DFT results

crystal  space group  case  method  remark  average outward displacement of the defect's nearest neighbors [Å]  maximum host-atom displacement Δr_max [Å]
Au1 Mg2 Y1  F-43m  neutral Y on the Mg site (next to 4 Mg and 4 Y), 32-atom cell  r2SCAN  -  0.092  0.112
Ca1 S1 Se1 Sr1  R3m  neutral Se vacancy, 28-atom cell  HSE06  -  -0.033  0.041
ReSSe  I-4m2  neutral Re vacancy, 24-atom cell  r2SCAN  -  -0.008  0.226
Sb2 Ti6 V1  P-62m  neutral Ti vacancy (13-fold site), 27-atom cell  r2SCAN  -  -0.022  0.250
Al1 Ru6 Zr5  Immm  neutral Ru on the Zr site (site 3 of 3), 24-atom cell  r2SCAN  -  0.022  0.116
Fe1 Pt9 Zr2  P4/mmm  neutral Pt vacancy (site 3 of 4), 24-atom cell  PBEsol  not the ground state  -0.019  0.036
Ag1 Ga1 Sc2  P4/mmm  neutral Ag on the Ga site, 32-atom cell  r2SCAN  -  0.030  0.042
Ge3Si13  P1  neutral Si vacancy (site 2 of 7), 32-atom cell  r2SCAN  -  -0.279  0.400
Cu4 Pt5  P1  neutral Pt vacancy (site 5 of 5), 36-atom cell  r2SCAN  -  -0.049  0.083
Zr2Ni4GaSb  P-3m1  neutral Sb vacancy, 32-atom cell  r2SCAN  -  -0.140  0.143
Cu4 Si4 Yb3  C2/m  neutral Yb vacancy (12-fold site), 33-atom cell  r2SCAN  -  -0.073  0.144
Al2 Nb2 Ti3  R-3m  neutral Nb on the Ti site (next to 6 Al, 2 Nb and 6 Ti), 28-atom cell  r2SCAN  -  0.007  0.021